MoSi2 (I4/mmm), cleavage along a (001) plane doped with Se at Si sites, C11b structure with 2.44 Se atoms per nm² (equivalently 1 per 4 2D primitive cells), neutral cell, separation between planes 1.33 Å apart, both cleavage faces terminated by Si; DFT (r2SCAN) (remark: not checked against measurements); relaxed ΔW_sep per Se atom (bulk-to-surface E_seg, negative if embrittling) -2.93 eV; relative change in relaxed work of separation with respect to the pure crystal -23.2 %; relaxed work of separation W_sep (both surfaces combined) 3.78 J/m2